With r²SCAN+U, we obtain for CoMgO6Te (P-31c, trigonal) (for T = 300 K) a κL along a of 9.5 W m⁻¹ K⁻¹, a lattice contribution to the b-axis thermal conductivity of 9.5 W m⁻¹ K⁻¹ and a lattice thermal conductivity along [001] of 5.0 W m⁻¹ K⁻¹.

With r²SCAN, we obtain for F7SmZr (P2_1/c, monoclinic) (for T = 300 K) a κL along a of 1.6 W m⁻¹ K⁻¹, a lattice contribution to the b-axis thermal conductivity of 1.8 W m⁻¹ K⁻¹ and a lattice thermal conductivity along [001] of 1.8 W m⁻¹ K⁻¹.

With r²SCAN, we obtain for AgScV2O7 (C2) (at 300 K) a κL along a of 1.4 W m⁻¹ K⁻¹, a lattice contribution to the b-axis thermal conductivity of 1.1 W m⁻¹ K⁻¹ and a lattice thermal conductivity along [001] of 1.7 W m⁻¹ K⁻¹.

With r²SCAN, we obtain for CoAl2Cr3S8 (R3m) (at 300 K) a κL of 13 W m⁻¹ K⁻¹, an isotope-pure lattice thermal conductivity (LTC) of 13 W m⁻¹ K⁻¹, a polycrystalline lattice thermal conductivity (100 nm grain size) of 5.8 W m⁻¹ K⁻¹, a phononic thermal diffusivity of 6.2 mm²/s, a CV per unit volume of 2.05 MJ/(m³ K) and an anharmonic phonon linewidth as a percentage of phonon frequency (weighted by heat capacity) of 0.73.

Calculations on CdHg2MgTe4 (I-42m, tetragonal) (for T = 300 K) with r²SCAN+rVV10 yield a κL along a of 0.79 W m⁻¹ K⁻¹, a lattice contribution to the b-axis thermal conductivity of 0.79 W m⁻¹ K⁻¹ and a lattice thermal conductivity along [001] of 0.53 W m⁻¹ K⁻¹.

With r²SCAN+rVV10, we obtain for HgTe2Zn (I-42d, tetragonal) (for T = 300 K) a κL of 1.0 W m⁻¹ K⁻¹, an isotope-pure lattice thermal conductivity (LTC) of 1.1 W m⁻¹ K⁻¹, a polycrystalline lattice thermal conductivity (100 nm grain size) of 0.67 W m⁻¹ K⁻¹, a phononic thermal diffusivity of 0.81 mm²/s, a CV per unit volume of 1.29 MJ/(m³ K) and an anharmonic phonon linewidth as a percentage of phonon frequency (weighted by heat capacity) of 4.1.

With r²SCAN+U, we obtain for Ag2NiMnO4 (P2/m) (at 600 K) a κL of 9.6 W m⁻¹ K⁻¹, an isotope-pure lattice thermal conductivity (LTC) of 9.6 W m⁻¹ K⁻¹, a polycrystalline lattice thermal conductivity (100 nm grain size) of 7.1 W m⁻¹ K⁻¹, a phononic thermal diffusivity of 2.9 mm²/s, a CV per unit volume of 3.29 MJ/(m³ K) and an anharmonic phonon linewidth as a percentage of phonon frequency (weighted by heat capacity) of 2.3.

With r²SCAN+U, we obtain for CaMnGeO4 (Pnma) (at 300 K) a κL along a of 3.9 W m⁻¹ K⁻¹, a lattice contribution to the b-axis thermal conductivity of 5.8 W m⁻¹ K⁻¹ and a lattice thermal conductivity along [001] of 6.3 W m⁻¹ K⁻¹.